When hexagonal Ru (space group P6₃/mmc, hexagonal) (under a constant hydrostatic tension of 2 GPa, in tension along [0001], other stresses relaxed, stress and strain counted from the hydrostatic state) is calculated with r2SCAN meta-GGA (remark: past the first instability in r2SCAN), the H(ε = 7.5%) − H(ε = 0) in tension is 117.4 meV per atom, the H(ε = 10%) − H(ε = 0) in tension is 197.5 meV per atom, the H(ε = 12.5%) − H(ε = 0) in tension is 290.9 meV per atom, the H(ε = 15%) − H(ε = 0) in tension is 392.3 meV per atom, the H(ε = 17.5%) − H(ε = 0) in tension is 496.1 meV per atom and the H(ε = 20%) − H(ε = 0) in tension is 598.4 meV per atom.

We ran ωB97M-V//ωB97X-D3(BJ) on the dissociative attachment process e + NiH₂ → H⁻ + NiH in the gas phase (remark: not checked against measurements; a ground state's spin is unsure) and found that its reaction threshold energy from thermochemistry at 0 K is 1.19 eV.

We ran ωB97M-V//ωB97X-D3(BJ) on dissociative ionization of gaseous SiCl₂(NiPr₂) by electron impact to give SiCl₂, rearranged NiPr₂⁺ and 2 outgoing electrons (remark: not checked against measurements) and found that its reaction threshold energy from thermochemistry at 0 K is 7.14 eV.

When V_Al-Zr_Al in 2H-AlN (in its lowest form at each charge) is calculated with HSE06 hybrid DFT (remark: not checked against measurements), the formation enthalpy change ΔH_f of the defect (q = -1, E_F = E_VBM) at -1.5% hydrostatic volumetric strain is 198 meV, the formation enthalpy change ΔH_f of the defect (q = -1, E_F = E_VBM) at +1.5% hydrostatic volumetric strain is -206 meV, the formation energy at -2% (001) biaxial strain relative to the unstrained crystal, charge state -1, Fermi level at the valence band maximum is 906 meV, the formation energy at +2% (001) biaxial strain relative to the unstrained crystal, charge state -1, Fermi level at the valence band maximum is -999 meV, the formation energy at -1% strain under [100] uniaxial stress relative to the unstrained crystal, charge state -1, energetically most favourable orientation, Fermi level at the valence band maximum is 157 meV and the formation energy at +1% strain under [100] uniaxial stress relative to the unstrained crystal, charge state -1, energetically most favourable orientation, Fermi level at the valence band maximum is -186 meV.

We ran rev-vdW-DF2//r2SCAN+rVV10 on the reaction SiH2Br2(g) → SiH2Br* + Br* (dissociative adsorption; the two halves go to the two atoms of one dimer) at whichever two nearby dimer atoms give the lowest path (bare Si and bare Si) on 2×1-reconstructed clean Si(001) (2.36 nm² cell) (remark: not checked against measurements) and found that its adsorption energy before reaction (negative if bound) is -0.55 eV and its E(product) − E(separated reactants) is -2.42 eV.

When Cl adatom on clean Cu(110) (coverage 0.93 per nm²) is calculated with r2SCAN+rVV10, the E_def(surface) is 0.07 eV, the interaction energy of the deformed adsorbate and surface is -3.95 eV, the E_c^nl contribution to E_ads is -0.14 eV, the change in zero-point energy upon adsorption is 0.03 eV and the top harmonic vibrational wavenumber of the adsorbate is 312 1/cm.

We ran r2SCAN+rVV10 on Pca2_1 Hf₀.₅Zr₀.₅O₂:(Al,Y) with 3.12% Al and 3.12% Y on the cation sublattice and 1.56% charge-compensating V_O on the O sublattice (stress-free, one quasi-random Hf15Zr15AlYO63 cell) and found that its average clamped static dielectric constant is 23.1, its ε_a at fixed strain (static, long axis) is 19.4, its ε_22(0), electronic plus ionic, at fixed strain is 24.5 and its static dielectric constant along the polar c axis at fixed strain is 25.3.

When an O atom (in C2H3O2; bonded to C, and to Zr of the surface; one of 2 alike) of reacted acetic acid (split into C2H3O2 (on Zr) and H (on O)) on clean monoclinic ZrO₂(-111) surface (coverage 0.75 per nm²) is calculated with r2SCAN ΔSCF on r2SCAN+rVV10 geometries (remark: not checked against measurements; other products may be lower), the O 1s binding energy shift relative to O bonded to C in gas-phase AcOH is -1.07 eV, the initial-state component of the O 1s binding energy shift with respect to O bound to C in gaseous AcOH is 0.91 eV and the screening contribution to the O 1s binding energy shift with respect to O bound to C in gaseous AcOH is -1.98 eV.

When the reaction Co* + Cl* + C2H6(g) → Co(C2H5)* + HCl(g) at a top Co atom (originally bonded to 5 Cl) on (10-14) surface of CoCl₂ (1.49 nm² cell) is calculated with HSE06-D3(BJ)//r2SCAN+rVV10 (remark: not checked against measurements; another spin state is close in energy; its electronic state is in doubt), the ligand-uptake reaction energy is 3.27 eV.

When an adlayer of atomic O on W(110) (1.14 nm² cell) is calculated with optB88-vdW//rev-vdW-DF2 (remark: the surface itself rearranges; lies above a mixture of thinner and denser layers in rev-vdW-DF2), the adlayer formation energy per adsorbate at 17.6/nm², with gas-phase O₂ as the reference state is -3.51 eV.

We ran r2SCAN-D4//ωB97X-D3(BJ) on the gas-phase DEA process e⁻ + Pd(PF₃) → Pd + PF₃⁻ (remark: not checked against measurements) and found that its reaction threshold energy from thermochemistry at 0 K is 2.61 eV.

When orthorhombic BaPd (space group Cmcm, orthorhombic) (r2SCAN structure, axes a < c < b) is calculated with LAK + Boltzmann transport with a constant relaxation time (remark: the same calculation in r2SCAN missed its lab check on Hall coefficients for a constant mean free path; the mean Hall coefficient's sign depends on the scattering that is assumed; so anisotropic that a polycrystal's value can lie far from the mean), the ordinary low-field Hall coefficient R_H for B ∥ a at 295 K (negative for electrons) is 50.0 ×10⁻¹⁰ m³/C, the low-field ordinary Hall constant at 295 K for a field applied along the b direction (positive if hole-like) is 60.0 ×10⁻¹⁰ m³/C, the weak-field ordinary Hall constant at 295 K for a c-axis field (positive if hole-like) is -44.7 ×10⁻¹⁰ m³/C and the ordinary Hall coefficient R_0 in the weak-field limit at 295 K, averaged over directions (negative for electron-like carriers) is 21.8 ×10⁻¹⁰ m³/C.

When the gas-phase reaction CHCCHCCCHCHO → CHCCHCCCHCO + H is calculated with a collision-limit estimate on ωB97M(2)//PBE0-D3(BJ) with Lindemann falloff (remark: not checked against measurements), the log k upper limit (base 10, k in s⁻¹) at 300 °C and 100 Pa N₂ is -10.6.

When the reaction O-H* + O-SiH2(NHtBu)* → (O)2SiH2* + tBuNH2 (later ligand exchange; following O-H* + SiH2(NHtBu)2 → O-SiH2(NHtBu)* + tBuNH2; the grafted Si is bonded to one O of the surface) on amorphous SiO₂ surface with an OH density of 4.1 nm⁻² (1.45 nm² cell) is calculated with r2SCAN+rVV10 (remark: not checked against measurements; may be largely strain; one patch of a glass that a learned potential made), the reaction energy with products at infinite separation is 0.78 eV, the reaction energy to the adsorbed products, before desorption is 0.03 eV and the E_des of the gaseous product is 0.75 eV.

When gaseous B(OiPr)3⁺ (doublet, rearranged, cation of: triisopropoxyborane) is calculated with ωB97X-D3(BJ), the zero-point energy correction is 8.202 eV.

We ran transition-state theory on rev-vdW-DF2//r2SCAN+rVV10 on the reaction N-H* + Hf(MeCp)2Me(OMe) → N-Hf(MeCp)2Me* + MeOH (Hf(MeCp)2Me(OMe) = methoxo(methyl)bis(methylcyclopentadienyl)hafnium) at a full inhibitor layer of acetylacetone (enol) (bound by Hacac + NH2* → C5H7O2* + NH3; 3.4 per nm²), less one molecule per cell, on NH₂/NH-terminated amorphous Si₃N₄ (4.3 NH₂/nm², 4.3 NH/nm²) (1.16 nm² cell, gas at 10 Pa) (remark: not checked against measurements; a higher saddle may lie on the way; a spectator ligand has slipped on or left its metal; its edge-sharing tetrahedra may be unusually reactive; one patch of a glass that a learned potential made; the slab has a lower form; with estimated vibrations) and found that its log10 of the site-normalised net rate (s⁻¹) at 150 °C, parallel reactions not considered is -37.2, its log10 of the site-normalised net rate (s⁻¹) at 250 °C, parallel reactions not considered is -31.1 and its log10 of the site-normalised net rate (s⁻¹) at 350 °C, parallel reactions not considered is -26.9.

We ran r2SCAN-D4/SMD//B3LYP-D4 on the reaction in water of the NH₂O⁻ anion with the silicon nitride model compound Si(NHSiH₃)₂F-NHSiH₃ to break the Si–N bond (3 further explicit waters, etchant at 1 mol/L, associative path) (remark: this method missed its lab check; the change with temperature is unreliable; ωB97M-V's Si-N barriers are far below those from measured etch rates) and found that its log10 of the reaction rate per bond in 1/s from the Eyring equation at 80 °C with 1 M etchant is 4.6.

When a surface Al atom (bonded to F and 3 O, and to 2 F of the adsorbate; 3.4 Å below the adsorbate-free surface's top heavy atom) beside intact adsorbed WF6 on a-Al₂O₃ with F coverage of 7.2 nm⁻² (coverage 0.90 per nm²) is calculated with PBEsol ΔSCF on r2SCAN+rVV10 geometries (remark: its lab check passed, but had no case like this; one small patch, and a learned potential made the glass; the surface is metastable, as it has a lower form; its calibration, in a metal, may not carry over; a bond of the surface opens), the Al 2p3/2 BE (vs. E_vac of the adsorbate-free surface, one-point calibration to experiment) is 81.20 eV.

When the gas-phase reaction Bi(CF3)Cl2 → BiCl2 + CF3 is calculated with a collision-limit estimate on ωB97M(2)//PBE0-D3(BJ) (remark: not checked against measurements), the upper bound on log10(k∞/s⁻¹) at 200 °C is -1.8, the upper bound on log10(k∞/s⁻¹) at 300 °C is 1.8 and the upper bound on log10(k∞/s⁻¹) at 400 °C is 4.3.

When an O atom (neighbours Ga at 1.83 Å (which has 4 O), Zn at 1.90 Å (4 O), In at 2.17 Å (5 O)) in glassy InGaZnO₄ (defect-free, quenched sample 4, 1 eV broadening, energy scale calibrated to ZnO's measured peak) is calculated with r2SCAN with half a core hole (remark: such values missed their lab check; a learned potential made the glass), the E_onset (O K-edge, σ = 0.25 Mb) is 531.98 eV, the absorption-weighted mean photon energy ⟨E⟩ at the O K edge from 528 to 548 eV is 538.49 eV, the photon energy of the 1st of 3 absorption maxima at the oxygen K edge is 535.6 eV, the O K-edge absorption peak energy (2nd of 3 peaks) is 537.3 eV and the energy of the 3rd of 3 absorption maxima at the oxygen K edge is 544.9 eV.

When a free-standing 0.46 nm diameter [110] nanowire of Al (space group Fm-3m) (3 atoms per repeat) is calculated with RPBE on rescaled r2SCAN geometries, the Fermi-level DOS per atom is 0.961 states/(eV atom).

When the gas-phase reaction Al(CH3CH(CH3)O)(CH3)2 + SiH(OSiH3)3 → AlH(CH3CH(CH3)O)(CH3) + Si(CH3)(OSiH3)3 (second reactant: a molecular model of a hydride; surface modeled: silica) is calculated with PBE0-D3(BJ)//ωB97X-D3(BJ) (remark: not checked against measurements), the activation enthalpy at 298 K relative to the separated reactants on the singlet surface is 69.2 kJ mol⁻¹.

When substitutional N at the O site in a-InGaZnO with In:Ga:Zn = 1:2:1 (at an O site originally bonded to Ga at 1.84 Å, Zn at 1.88 Å, Ga at 1.88 Å) is calculated with r2SCAN meta-GGA (remark: a learned potential made the glass; not checked against measurements, and a related check on crystals missed; a single hole may be bound too weakly; one site in one model; may include the glass's own relaxation), the donor level (+/0) below E_c is 0.21 eV, the acceptor level (0/−) below E_c is 0.52 eV, the donor level (+/0) above E_v is 1.51 eV and the acceptor level (0/−) above E_v is 1.20 eV.

When NiCp adsorbed on Al/Ni-terminated NiAl(110) precovered with 12.8 Al per nm² (0.94 nm² cell) is calculated with rev-vdW-DF2, the nearest surface Al distance from adsorbate Ni is 2.40 angstrom, the maximum Ni-C bond length within the adsorbate is 2.14 angstrom and the r_max(C–C), adsorbate-internal bonds is 1.43 angstrom.